Calculated properties

| Formula | Symmetry | Theory | Bulk elastic modulus [GPa] |
|---|---|---|---|
| CeB2S | P4/mmm | DFT-PBE | 69 |
| pseudobrookite Fe2TiO5 | - | r2SCAN+U | 189 |
| EuMgSi | #189 | DFT (r2SCAN) | 51 |
| V3Sn | #223 | DFT (r2SCAN) | 117 |